Simulation summary

Sr3YZn4 (P4/mmm), (110) surface, 7.9 Å film by HSE06 hybrid DFT (remark: doubtful: it includes the strain energy of another functional's geometry) => surface energy σ 0.68 J/m^2